{"compound": "a-InGaZnO4 cooled at a rate of 270 × 10¹² K/s", "system": "O atom (bonded to 2 In and 1 Ga at 1.82 to 2.20 Å), defect-free, quenched sample 4", "method": "r²SCAN with semicore states", "remark": "such values missed their lab check; a learned potential made the glass; the sign means little, as η is near 1", "nuclear quadrupole coupling constant C_Q of ¹⁷O [MHz]": 5.04}